DFT results

Formula, Case, Theory, Remark, ZPE-uncorrected reaction energy (electronic energies only) [eV], "Reaction free energy ΔG(T = 200 °C, pi = 1 bar for each gas) [eV]", "Reaction free energy ΔG(T = 300 °C, pi = 1 bar for each gas) [eV]", "Reaction free energy ΔG(T = 400 °C, pi = 1 bar for each gas) [eV]"
reaction Ru(Me-amd)2(CO)2(g) + 10 N2O(g) → Ru(s) + 6 CO2(g) + 4 HCN(g) + 7 H2(g) + 10 N2(g), "Me-amd: N,N'-dimethylacetamidinate", RPBE//rev-vdW-DF2, "this method missed its lab check, putting depositions too far uphill", -17.88, -30.46, -32.63, -34.83
the reaction 2 Al(CH3)3(g) + MoO2I2(g) → Mo(s) + 2 AlI(g) + 2 CO(g) + H2(g) + 4 CH4(g), -, r2SCAN+rVV10//rev-vdW-DF2, "this method missed its lab check, putting depositions too far uphill", 3.90, 0.30, -0.39, -1.07
the reaction Ni(iPr-dad)2(g) + SiHCl3(g) + H2(g) → NiSi(s) + 2 CH3C(CH2)NH2(g) + 2 CH2CNH(g) + 3 C2H4(g) + 3 HCl(g), "iPr-dad: 1,4-diisopropyl-1,4-diazabutadiene", RPBE//rev-vdW-DF2, "this method missed its lab check, putting depositions too far uphill", 5.13, -1.29, -2.51, -3.72
"reaction of gaseous Mo(C6H6)2 with 4 SiHCl3(g) to give solid MoSi2, 2 C6H6(g), 2 SiCl4(g) and 4 HCl(g)", -, optB88-vdW//rev-vdW-DF2, "this method missed its lab check, putting depositions too far uphill", 0.50, -1.30, -1.67, -2.03
reaction Ir(C2H4)2(acac)(g) + 3 NH3(g) → Ir(s) + 2 C2H4(g) + 3 HCN(g) + 2 CO(g) + 13/2 H2(g), acac: acetylacetonate, RPBE//rev-vdW-DF2, "this method missed its lab check, putting depositions too far uphill", 8.22, 0.13, -1.20, -2.53
reaction 1/2 [RhCl(CO)2]2(g) + 1/2 HCOOH(g) → Rh(s) + 1/2 CO2(g) + 2 CO(g) + HCl(g), -, RPBE//rev-vdW-DF2, "this method missed its lab check, putting depositions too far uphill", 1.61, -0.22, -0.55, -0.88
the reaction 3 IrF6(g) + 19/2 SiH3N(CH3)2(g) → Ir3Si5(s) + 9/2 SiF4(g) + 19/2 HN(CH3)2(g) + 19/2 H2(g), -, r2SCAN+rVV10//rev-vdW-DF2, "this method missed its lab check, putting depositions too far uphill", -46.31, -51.61, -52.76, -53.92
reaction Ni(tmeda)Cl2(g) + Si3H8(g) → NiSi2(s) + tmeda(g) + SiCl2(g) + 4 H2(g), tmeda: tetramethylethylenediamine, r2SCAN+rVV10//rev-vdW-DF2, "this method missed its lab check, putting depositions too far uphill", -0.12, -2.73, -3.20, -3.68
reaction 6 Al(N(CH3)2)3(g) + TiCpCl3(g) → Al3Ti(s) + 3 AlCl(g) + 18 CH3NCH2(g) + 5/2 C2H2(g) + 9 H2(g), -, rev-vdW-DF2, "this method missed its lab check, putting depositions too far uphill", 35.76, 13.64, 9.78, 5.89
the reaction Rh(Me-amd)(CO)2(g) + 3 SiH2Cl2(g) → RhSi(s) + 2 SiHCl3(g) + CH3NCCH2(g) + HCN(g) + 2 CO(g) + 7/2 H2(g), "Me-amd: N,N'-dimethylacetamidinate", optB88-vdW//rev-vdW-DF2, "this method missed its lab check, putting depositions too far uphill", 2.85, -1.17, -1.88, -2.58
reaction Ni(iPr-dad)2(g) + 3 Al(CH3)3(g) → NiAl3(s) + 6 CH3CCH(g) + 3/2 C2H2(g) + 4 HCN(g) + 14 H2(g), "iPr-dad: 1,4-diisopropyl-1,4-diazabutadiene", rev-vdW-DF2, "this method missed its lab check, putting depositions too far uphill", 25.16, 7.81, 4.90, 1.96
reaction 14 CuAl2(s) + Cu(P(CH3)3)(acac)(g) → 2/3 Al2O3(s) + 8/3 Al4C3(s) + 15 CuAl(s) + AlP(s) + 8 H2(g), acac: acetylacetonate, RPBE//rev-vdW-DF2, "this method missed its lab check, putting depositions too far uphill", -4.78, -9.00, -9.51, -10.02
reaction Ru(chd)(CO)3(g) + 2 [Al(CH3)2Cl]2(g) → RuAl2(s) + 2 Al(CH3)Cl2(g) + chd(g) + 3 CO(g) + 6 CH3(g), "chd: 1,3-cyclohexadiene", r2SCAN+rVV10//rev-vdW-DF2, "this method missed its lab check, putting depositions too far uphill", 13.70, 6.58, 5.27, 3.99
reaction 1/2 [RuF5]2(g) + 9/8 Si2H6(g) → RuSi(s) + 5/4 SiF4(g) + 27/8 H2(g), -, RPBE//rev-vdW-DF2, "this method missed its lab check, putting depositions too far uphill", -10.67, -12.26, -12.57, -12.87
reaction Ti(CH3CH(CH3)O)4(g) + 2 SiH3CH3(g) → TiSi2(s) + 4 CH3C(CH3)O(g) + 2/3 CH3CCH(g) + 20/3 H2(g), -, rev-vdW-DF2, "this method missed its lab check, putting depositions too far uphill", 7.88, 1.32, 0.19, -0.95
reaction 5/2 [Al(N(CH3)2)3]2(g) + TaCl5(g) → Ta(s) + 5 Al(N(CH3)2)2Cl(g) + 5 CH3NCH2(g) + 5/2 H2(g), -, optB88-vdW//rev-vdW-DF2, "this method missed its lab check, putting depositions too far uphill", 10.81, 2.35, 0.80, -0.75